Simulation summary

- melt-quenched amorphous Sb–Se (27 at.% Sb and 73 at.% Se): r²SCAN+rVV10 density 4.850 g/cm³, mean coordination 2.300, mean bond length 2.552 Å
- melt-quenched amorphous Sb–Te (33 at.% Sb and 67 at.% Te): r²SCAN+rVV10 (remark: a learned potential made the glass) density 5.863 g/cm³, mean bond length 2.881 Å